{"formula": "LaGaN2", "sg": "P3121", "xc": "MPB, on r2SCAN with the gap of HSE06", "least pitch of two waveguides at 532 nm [nm]": 579}
{"formula": "ScGaN2", "sg": "Pna21", "xc": "MPB, on r2SCAN with the gap of HSE06", "least pitch of two waveguides at 532 nm [nm]": 664}
{"formula": "rhombohedral PZT (Pb4Zr3TiO12)", "sg": "R3c", "xc": "MPB, on r2SCAN with the gap of HSE06", "least pitch of two waveguides at 532 nm [nm]": 649}
{"formula": "SnTa2O6", "sg": "R3m", "xc": "MPB, on r2SCAN with the gap of HSE06", "least pitch of two waveguides at 532 nm [nm]": 682}